r²SCAN run on (11-20) AgSbSn2 surface [R-3m, No. 166], 8.4-Å-thick slab finished: surface energy = 0.44 J/m2
HSE06 run on (0 1 0) Cl4HgIn2Pb surface [C2/m, No. 12], 8.7-Å-thick slab finished: surface energy = 0.11 J/m2
PBEsol run on (1 0 0) GeMnZr surface [I4/mmm, No. 139], 11.3-Å-thick slab finished: surface energy = 2.28 J/m2
r2SCAN+D3(BJ)-ATM run on (0 1 0) BeS3Zn2 surface [Imm2, No. 44], 16.5-Å-thick slab finished: surface energy = 0.73 J/m2